Ru(CH3)Cp(CO)2 adsorbed on Ru(0001) precovered with 7.5 CO per nm², 1.59 nm² cell by RPBE//rev-vdW-DF2 (remark: the same calculation in rev-vdW-DF2 missed its lab check on clean surfaces; it may split as it lands) -> change in adsorption energy from the clean surface (positive if weaker) 1.82 eV
CH2OH adsorbate on Rh(111) predosed with 1.3 hfac per square nanometre, 1.57 nm² cell, hfac: hexafluoroacetylacetonate by optB88-vdW//rev-vdW-DF2 (remark: the same calculation in rev-vdW-DF2 missed its lab check on clean surfaces; the clean surface's cell may differ in width) -> change in adsorption energy from the clean surface (positive if weaker) -0.38 eV